Task: estimate the PBEsol on HSE06 geometries result for a divacancy (V2) in cubic diamond (carbon) (charge +1, spin 1/2, about Cs symmetry, nucleus: C with 4 C at 1.54 to 1.57 Å, 2.44 Å from the atom with the most spin, mean of 2 alike) (remark: may be spin-contaminated).
Answer: isotropic ¹³C hyperfine coupling constant 12.0 MHz, anisotropic ¹³C HFC A_aniso (A∥ = A_iso + 2A_aniso) 1.69 MHz and atomic spin population (Voronoi partitioning) 0.013 electrons

Q: What does HSE06 ΔSCF on r2SCAN+rVV10 geometries give for a C atom (bonded to 3 H and C; C-C 1.52 Å; one of 3 alike) of intact adsorbed W(NtBu)2(NMe2)2 on bare α-Al2O3(0001) (coverage 0.73 per nm²) (remark: its lab check passed, but had no case like this)?
A: The C 1s core ionization energy (relative to the vacuum level of the surface with no adsorbate, calibrated using one experimental peak) is 290.19 eV.

Task: estimate the r2SCAN ΔSCF on r2SCAN+rVV10 geometries result for a surface N atom (bonded to 3 Si, and to Hf of the adsorbate; 1.4 Å below the adsorbate-free surface's top heavy atom) beside reacted HfI4 (split into HfI3 (on N) and I (on Si)) on a-Si3N4 with 4.3 NH2 sites and 4.3 NH sites per nm² of surface (surface coverage 0.86 nm⁻²) (remark: its lab check passed, but had no case like this; one small patch, and a learned potential made the glass; the surface is metastable, as it has a lower form; other products may be lower).
Answer: N 1s core ionization energy (relative to the vacuum level of the surface with no adsorbate, calibrated using one experimental peak) 401.92 eV, N 1s BE shift from the substrate signal 0.90 eV, N 1s XPS shift due to initial-state effects, measured from the substrate's own peak 1.35 eV and ΔBE_final(N 1s) vs. substrate peak -0.45 eV

Q: What does rev-vdW-DF2 give for the reaction Ru(acac)2(CO)2* → Ru(acac)(CO)2* + acac* on Ru(0001) precovered with 1.3 acac per nm² (1.59 nm² cell, acac: acetylacetonate) (remark: this method missed its lab check on clean surfaces' barriers; the barrier may be too high, as the path starts above the reactants' lowest state; the saddle is mainly another motion than the bond's breaking; the clean surface's value is doubtful)?
A: The ΔE_a,app (covered − clean), with gas-phase reference states is 0.41 eV.

Q: What does PBE0-D3(BJ) give for gaseous Zr(iBu)(OMe)3?
A: The d(Zr-C), centre to ligand is 2.254 Å, the d(Zr-O), centre to ligand is 1.921 Å, the partial charge on the central Zr from IAO population analysis is 1.54 e and the q(Zr) of the central atom from Bader analysis is 2.51 e.

Q: What does scalar-relativistic PBE0 give for a neutral In atom interacting with a neutral Cs atom in vacuum (lowest state found, impact parameter b = 0, vs. E_cm) (remark: not checked against measurements)?
A: The classical turning point at 1000 eV is 0.739 Å and the classical turning point at 3000 eV is 0.532 Å.

Task: estimate the ωB97M(2)//PBE0-D3(BJ) result for the gas-phase reaction NiCl2(thf) → NiCl2 + THF (thf: tetrahydrofuran) (remark: this method missed its lab check).
Answer: bond dissociation enthalpy (BDE) at 298 K 99.6 kJ/mol

Task: estimate the rev-vdW-DF2//r2SCAN+rVV10 result for RuCp2 adsorbed on hydroxylated monoclinic ZrO2(-111), with 4.5 bridging OH per nm² (molecular adsorption, coverage 0.75 nm⁻²) (remark: not checked against measurements).
Answer: ΔE_ads (negative means binding) -0.69 eV

Q: What does HSE06 hybrid DFT give for Au3Cd (#221) (remark: not checked against measurements)?
A: The combined area of the spin-up and spin-down Fermi surfaces is 34.4 Å⁻², the v_F (Fermi-surface average) is 15.6 ×10⁵ m/s and the DOS at E_F is 0.249 states/(eV atom).

Task: estimate the DLPNO-CCSD(T)/CBS//B3LYP-D4 plus ωB97M-V/SMD solvation result for the Si-C bond-breaking step in wet etching of low-k OSG (modeled by the SiF3-CH3 cluster) by aqueous F⁻ (no further explicit waters, etchant at 1 mol/L, associative path) (remark: this method missed its lab check; no saddle was found, so a constrained structure stands in for it; with so few waters the separated reactants lie too high, so the etchant seems too reactive).
Answer: Gibbs energy of the second transition state relative to the separated reactants (Si-C breaks, 25 °C) 148.3 kJ/mol

Task: estimate the r2SCAN meta-GGA result for an O atom (bonded to 1 In, 1 Ga and 1 Zn; 2.59 Å from the defect) at an O vacancy (charge 0; the missing O was bonded to 2 Ga and 2 Zn; nearest metals Ga at 1.5 Å, Ga at 1.6 Å, Zn at 2.5 Å, Zn at 3.3 Å and Zn at 3.6 Å) in underdense amorphous InGaZnO4 of density 5.24 g/cm³ (remark: not checked against measurements; a learned potential made the glass; with the core hole its sign may differ).
Answer: initial-state O 1s binding energy relative to the average for oxygen in the defect-free film 0.01 eV and initial-state O 1s core-level binding energy shift relative to the same atom in the defect-free structure -0.06 eV

Task: estimate the r2SCAN meta-GGA result for O2 as a molecular interstitial in an amorphous In2O3 matrix (mean over sites next to voids) (remark: a learned potential made the glass; not checked against measurements, and a related check on crystals missed).
Answer: effective two-electron correlation energy (U_eff) 0.17 eV

Task: estimate the rev-vdW-DF2 result for the dissociation of Ru(cyclo[C(CHCH3)CHCHCHCH])* into Ru* and cyclo[C(CHCH3)CHCHCHCH]* on the Al-terminated RuAl(100) surface (remark: this method puts whole depositions too far uphill).
Answer: reaction energy with each species adsorbed separately 0.58 eV

Q: What does optB88-vdW//PBE0-D3(BJ) give for the gas-phase reaction MoOBr2 → MoBr2 + O (remark: not checked against measurements)?
A: The ΔH_298K of reaction is 709.9 kJ/mol.

Task: estimate the harmonic transition-state theory on optB88-vdW//rev-vdW-DF2 result for the loss of one F atom from adsorbed BF2 to the Ir(211) surface, leaving BF* and F* (remark: the same calculation in rev-vdW-DF2 missed its lab check on barriers).
Answer: base-10 logarithm of the forward reaction rate constant in s⁻¹ at 200 °C 2.8, base-10 logarithm of the forward reaction rate constant in s⁻¹ at 300 °C 4.4, base-10 logarithm of the forward reaction rate constant in s⁻¹ at 400 °C 5.5 and log10 of the reverse rate constant in s⁻¹ at 300 °C, per site at unit coverages 6.4

Q: What does r2SCAN+rVV10 give for HfBr4/H(1 ML, fcc)/Co(0001) (molecular adsorption, coverage 1.19 nm⁻²)?
A: The minimum nonbonded Br(ads)···Co(surf) distance is 3.98 Å and the largest change in d(Br–Hf) from the free to the adsorbed molecule is 0.003 Å.

Task: estimate the r2SCAN+rVV10 result for a single W adatom on W(110) with Sb in a quarter of its top layer (remark: this method missed its lab check on metal adatoms; the added element's arrangement is assumed; one such structure, met by chance).
Answer: atomic adsorption energy with respect to the isolated atom, once incorporated into or reconstructing the surface -9.979 eV

Task: estimate the LC-ωPBE-D3(BJ)/SMD//B3LYP-D4 result for the reaction of the F⁻ anion with the silicon nitride model compound SiF3-N(SiH3)2 to break the Si–N bond under aqueous conditions (3 extra explicit H2O, [etchant] = 1 M, associative pathway) (remark: this method missed its lab check).
Answer: free energy of the pre-reaction complex with respect to the isolated reactants at 25 °C 39.4 kJ/mol, Gibbs free energy at 25 °C of adduct intermediate Int1 referenced to the infinitely separated reactants -23.9 kJ/mol, Gibbs energy of the Si–O bond-forming transition state (TS2) at 25 °C measured from the reactants at infinite separation 0.7 kJ/mol, Gibbs energy ΔG of the 2nd intermediate (addition complex) relative to the infinitely separated reactants at 25 °C -9.1 kJ/mol, ΔG(TS3, 3 H transfers) vs. separated reactants at 25 °C 31.0 kJ/mol and relative Gibbs energy of intermediate 3 (adduct, 25 °C, separated reactants = 0) -27.5 kJ/mol

Task: estimate the RPBE//r2SCAN+rVV10 result for the etch step (*Si)2SiF2 → the surface without it + SiF2(g) (SiF2 leaving; once the site has reacted with 1 F2) on Si(111), with one F on each top Si atom (1.15 nm² cell) (remark: r2SCAN+rVV10 missed its lab check on desorption; an adsorbed atom starts beneath the surface; other bonds change too).
Answer: net reaction energy after product desorption 1.32 eV and product desorption energy -0.29 eV

Task: estimate the r2SCAN meta-GGA result for an O atom (neighbours Ga at 1.81 Å (which has 4 O), Zn at 1.86 Å (2 O), Zn at 1.96 Å (4 O); 5.73 Å from the defect) at an O vacancy holding one H (charge 0; as H on metal; the missing O was bonded to 1 Ga and 2 Zn; nearest metals Ga at 1.8 Å, Zn at 1.9 Å, Zn at 2.1 Å, Zn at 3.0 Å and Ga at 3.4 Å) in amorphous Ga-Zn oxide (Ga:Zn = 1:2) (remark: a learned potential made the glass; this form is never the stable one in HSE06).
Answer: site-projected s spin magnetisation (PAW sphere) 0.005 electrons and p component of the local spin magnetization in the PAW sphere 0.048 electrons

Task: estimate the RPBE//r2SCAN+rVV10 result for the reaction In(CH3)2* + F* → In vacancy + InF(CH3)2(g) at a top In atom (originally bonded to 6 F) on InF3(01-12) (A = 1.17 nm² per surface cell) (remark: not checked against measurements; a state may be metastable).
Answer: ΔE_des of the etch product 1.04 eV

Q: What does PW6B95-D3(BJ)//ωB97X-D3(BJ) give for the gas-phase reaction Si(CH3)3(NHSi(CH3)3) + cyclo[OSiH2OSiH2OSiH2OSiH2] → Si(CH3)3(NHSiH2OSiH2OSiH2OSiH2OSi(CH3)3) (second reactant: a molecular model of a siloxane ring of four Si; surface modeled: silica) (remark: not checked against measurements)?
A: The activation enthalpy at 298 K relative to the separated reactants on the singlet surface is 102.8 kJ/mol.

Task: estimate the B2GP-PLYP-D3(BJ)//ωB97X-D3(BJ) result for the gas-phase dissociative ionization e⁻ + MoCl4(NEt2) → MoCl3(NEt2)⁺ + Cl + 2 e⁻ (remark: not checked against measurements; spin-contaminated).
Answer: E_th (thermochemical, 0 K) 9.89 eV

Q: What does r2SCAN meta-GGA give for a Ge dangling-bond site (backing atoms Ge, Ge, O) with incorporated fluorine in the vicinity of the interface of GeO2 with (001)-oriented Ge (0.8 Å on the germanium side of interface no. 1) (remark: one site in one model; the site was built around H, so may be tight; a lower structure may be missing; not checked against measurements)?
A: The fluorine binding energy at ε_F = ε_VBM(Ge), taking interstitial F at a depth of 7.5 Å in Ge as the reference (positive when binding is favourable) is 1.98 eV, the energy required to move the bound F to an interstitial site 7.5 Å into the Ge when the Fermi level lies at mid-gap of Ge is 1.77 eV and the binding energy E_b vs. F_i located 7.5 Å into the Ge (E_F at the Ge CBM, positive = bound) is 1.50 eV.

Q: What does r2SCAN+rVV10 give for lutetium-doped GaN, hexagonal BN-like polymorph with planarity enforced, 50% cation-site doping (0 GPa, Ga24Lu24N48 quasirandom supercell, single configuration) (remark: not checked against measurements)?
A: The unit-cell dimension a is 3.611 Å and the lattice parameter c is 4.692 Å.

Q: What does r2SCAN-D4//ωB97X-D3(BJ) give for the gas-phase dissociation SiH3(OiPr) → SiH3 + OiPr (remark: not checked against measurements)?
A: The bond cleavage energy at 0 K is 4.41 eV.

Q: What does rev-vdW-DF2//r2SCAN+rVV10 give for the reaction CH3S* + H* → MeSH at a full inhibitor layer of methanethiol (bound by MeSH + OH* → CH3S* + H2O; 3.3 per nm²) on amorphous HfO2 with 6.7 OH per nm² (1.19 nm² cell) (remark: r2SCAN+rVV10 missed its lab check on layers' densities and losses; one patch of a glass that a learned potential made)?
A: The reaction energy to the adsorbed products is 0.72 eV, the reaction energy including product desorption is 1.98 eV and the desorption energy of the gaseous by-product is 1.26 eV.

Task: estimate the rev-vdW-DF2 result for the reaction SiF2N(CH3)2* → N(CH3)2* + SiF2* on Ni-terminated δ-Ni2Si(100) (axes b < a < c).
Answer: length of the breaking N-Si bond in the transition state 2.64 Å, ν‡ (magnitude of the imaginary frequency, fixed slab) 234 cm-1, net Bader charge of the adsorbate at the transition state -0.02 e and ZPE difference between transition state and initial state -0.08 eV

Q: What does r2SCAN meta-GGA give for interstitial F in amorphous In-Ga oxide (In:Ga = 1:2) (at a site where it rests at charge -1 as a fluoride ion, with F bonded to Ga at 1.92 Å, In at 2.14 Å, Fermi level at the conduction band minimum, against ½F2) (remark: a learned potential made the glass; not checked against measurements; one site in one model)?
A: The formation energy in charge state -1 is -3.45 eV.

Task: estimate the LAK on r2SCAN geometries result for a Ga atom (bonded to 4 O; 2.46 Å from the defect) at interstitial H (charge -1; as H on metal; nearest metals Zn at 1.7 Å, Zn at 1.8 Å, Ga at 2.5 Å, Zn at 3.1 Å and Ga at 3.3 Å) in amorphous Ga-Zn oxide (Ga:Zn = 1:1) (remark: such values missed their lab check; a learned potential made the glass; usually not the lowest form at this charge).
Answer: ⁷¹Ga quadrupolar coupling constant C_Q 11.4 MHz

Task: estimate the GGA-PBEsol result for layered hexagonal (held flat) AlN with Mg on 16.7% of the cation sites and Ta on 8.33% of the cation sites (clamped to the wurtzite phase's (0001) plane at -3% biaxial strain, one quasi-random Al36Mg8Ta4N48 cell) (remark: not checked against measurements).
Answer: relative energy with respect to the wurtzite film 526.0 meV per formula unit

Q: What does HSE06 hybrid DFT give for amorphous indium zinc oxide (In:Zn = 2:1 in atomic ratio) with interstitial oxygen (mean value over the sites) (remark: a learned potential made the glass; not checked against measurements, and a related check on crystals missed)?
A: The transition level (2-/0) above E_v is 1.37 eV.